First-principles data

Task: estimate the LAK on r2SCAN geometries result for an O atom (bonded to 1 Ga and 3 Zn at 1.84 to 2.10 Å) in a-Ga-Zn-O (cation ratio Ga:Zn = 1:1) (defect-free, quenched sample 8) (remark: such values missed their lab check; a learned potential made the glass).
Answer: C_Q(¹⁷O) -3.04 MHz